Q: What does anisotropic Eliashberg theory in r2SCAN give for rock-salt HfN (Fm3̄m, No. 225)?
A: The r2SCAN superconducting critical temperature from the anisotropic Eliashberg equations is 13.8 K.
As measured, it has a superconducting temperature of 6.2 K.